First-principles data

compound & system & functional & remark & segregation energy at the most stable site, relative to a substitutional site in bulk Ir (negative = favorable segregation) [eV] \\
\hline
chromium at the Σ5 (310)[001] symmetric tilt grain boundary in fcc iridium & area per solute atom of 0.94 nm² & DFT (PBEsol) & the same calculation in r2SCAN missed its lab check & -0.16 \\